Calculated properties

W3SnS8 in Imm2 by PBE+D3(BJ) -> density of states within about 0.4 eV of the Fermi energy 0.193 states/eV per atom
Cd2AsI in P-6m2 by DFT (PBE) -> density of states within about 0.2 eV of the Fermi energy 0.226 states/eV per atom, average Fermi velocity 4.746 10⁵ m/s
orthorhombic Cd2SSe in #26 by Stillinger-Weber (force field) -> average volume per atom 26 Å^3/atom
TlI in Fm-3m by DFT (PBEsol) -> a-axis length 6.870 Å, theoretical density 6.785 g/cc, mean distance to the closest neighbouring atom 3.435 Å; vs lab value: TlI (phase not stated): density = 7.1 g/cm³ (one of two forms listed, form not named)
Ba2ZrTiO6 in P4/mmm by DFT (PBEsol) (remark: doubtful) -> harmonic mean of the directional hole effective masses 1.282 m_0
CdO in Fm-3m, -0.8% uniaxial strain along [110] by DFT (PBE) -> theoretical density 7.816 g/cc, mean distance to the closest neighbouring atom 2.385 Å, smallest first-neighbour distance of oxygen 2.385 Å, distance from O to its farthest first-shell neighbor 2.399 Å, mean lateral strain ε_lat 0.276 %; vs lab value: unstrained CdO (Fm-3m): density = 8.15 g/cm³ (293 K, crystalline)
Sr2TiSnO6 in Fm-3m, at 6 GPa by MACE-MPA-0 (machine-learned potential) -> average volume per atom 13 Å^3/atom
WCrTe4 in P-6m2 by revPBE -> density of states within about 0.2 eV of the Fermi energy 0.370 states/eV per atom, spin polarization P close to the Fermi level 81.96 %, largest local spin magnetic moment μ_spin 2.262 Bohr magnetons
tetragonal Au2Se4SnZn in #121 by DFT (PBEsol) -> formation enthalpy -0.2 eV per atom
Ba4Zn2AsPBi2 in Cm by DFT (PBE) -> a-axis length 15.61 Å, length of lattice vector b 6.886 Å, lattice constant c 7.134 Å, theoretical density 5.832 g/cc, mean distance to the closest neighbouring atom 2.937 Å, β angle of the conventional unit cell 116.6 degrees
Tm2Co17B3 in R-3m by DFT (PBE) -> formation enthalpy -0.1 eV per atom
sinoite (N2OSi2), +1% (100) biaxial strain by PBE+D3 -> calculated direct band gap 4.952 eV